First-principles data

## substrate-free ZrO2 film with a thickness of 6 cation layers, cut parallel to the (100) plane of the polar Pca21 crystal, polar axis along [001], (2×1) surface cell, no adsorbates
r2SCAN+rVV10 results
remark: not checked against measurements
mean Bader charge of the cations in cation layer 1, counted inward from the surface and averaged over the two faces: 2.60 e
mean Bader charge of the cations in cation layer 2, counted inward from the surface and averaged over the two faces: 2.67 e
mean Bader charge of the cations in cation layer 3, counted inward from the surface and averaged over the two faces: 2.68 e

## freestanding (001)-oriented film of TiO2 in the α-PbO2 structure (Pbcn, 7 cation layers thick), clean slab, indexed to a 4.5 × 5.5 × 4.9 Å bulk cell
r2SCAN+rVV10 results
remark: not checked against measurements
mean Bader charge of the cations in cation layer 1, counted inward from the surface and averaged over the two faces: 2.29 e
mean Bader charge of the cations in cation layer 2, counted inward from the surface and averaged over the two faces: 2.35 e
mean Bader charge of the cations in cation layer 3, counted inward from the surface and averaged over the two faces: 2.35 e
mean Bader charge of the cations in cation layer 4, counted inward from the surface and averaged over the two faces: 2.36 e

## a free-standing (100) film of 4 cation layers cut from polar orthorhombic (Pca21) HfO2, polar axis c, in-plane lattice relaxed, with areas as cut, bare
r2SCAN+rVV10 results
remark: not checked against measurements; the film left that phase as it relaxed, and what it became depends on the search
mean Bader charge of the cations in cation layer 1, counted inward from the surface and averaged over the two faces: 2.60 e
mean Bader charge of the cations in cation layer 2, counted inward from the surface and averaged over the two faces: 2.64 e

## vacuum-separated Hf0.5Zr0.5O2 (111) slab containing 5 cation layers and constructed from the monoclinic structure (space group P21/c), alternating Hf and Zr planes, 1 H2O adsorbed per 49 Å² cell on each surface
r2SCAN+rVV10 results
remark: not checked against measurements; sensitive to the arrangement of H
average Bader charge per cation in cation layer 1 from the higher-E_vac surface: 2.65 e
average Bader charge per cation in cation layer 2 from the higher-E_vac surface: 2.66 e
average Bader charge per cation in cation layer 3 from the higher-E_vac surface: 2.66 e
average Bader charge per cation in cation layer 4 from the higher-E_vac surface: 2.66 e
average Bader charge per cation in cation layer 5 from the higher-E_vac surface: 2.64 e